wurtzite AlN [P63mc], Cl on N's site, net spin 0 μB at charge 0 and 1 μB at charge -1; HSE06 (remark: such energies were too low in their lab check); vertical photoionization energy (electron release from charge -1): 1.01 eV; vertical emission energy if radiative (hole capture at charge -1): 4.58 eV
HZO (HfZrO4) [Pc, monoclinic], N-for-O substitution, O site, 2 Hf + 2 Zr neighbours at a mean 2.19 Å, net moment 1 μB at charge +6 and 0 μB at charge +5; r2SCAN (remark: it has rearranged away from the named sites; one charge is never the lowest (negative U); an unsure charge correction; one charge would lose its carrier to a band; a lower structure may be missing; the host also self-traps holes; such energies were too low in their lab check); vertical photoionization energy (hole release from charge +6): 0.44 eV
A-type lanthanum oxide, O self-interstitial, spin-polarized, total moment 1 μB at charge state +1 and 0 μB at charge state 0; HSE06 (remark: one charge is never the lowest (negative U); the host also self-traps holes; such energies were too low in their lab check); vertical photoionization energy (hole release from charge +1): 1.81 eV
alpha-quartz silica [P3_221, trigonal], interstitial B, net spin moment: 0 μB for charge +1, 1 μB for charge 0, metastable defect configuration for charge 0; HSE06 (remark: one charge is never the lowest (negative U); such energies were too low in their lab check); vertical photoionization energy (electron release from charge 0): 2.93 eV; vertical emission energy if radiative (hole capture at charge 0): 4.89 eV
cubic Y2O3 [Ia-3], Zr on Y's site, on the Y site with 6 O neighbours at a mean 2.28 Å, net spin 1 μB at charge 0 and 0 μB at charge -1, in a metastable form at charge -1; HSE06 (remark: a lower electronic state was found; such energies were too low in their lab check); vertical photoionization energy (electron release from charge -1): 1.31 eV
bixbyite indium oxide, Ga-for-In substitution next to a missing In atom, 6-fold O-coordinated In site (mean distance 2.18 Å) and 6-fold O-coordinated In site (mean distance 2.19 Å), total magnetic moment 1 μB for q = -2 and 0 μB for q = -3, metastable configuration for q = -2; HISS (remark: one charge is never the lowest (negative U); such values missed their lab check); vertical photoionization energy (electron release from charge -3): 2.55 eV